| Crystal | Space group | Case | Theory | Integrated spin magnetization in the atom's Voronoi volume [electrons] |
|---|---|---|---|---|
| monoclinic hafnium oxide | P21/c | (Zr_Hf + Ti_Hf) complex, charge -1, spin 1/2, about C1 symmetry, nucleus: Hf with 7 O at 2.04 to 2.29 Å, 3.22 Å from the atom with the most spin | HSE06 | 0.000 |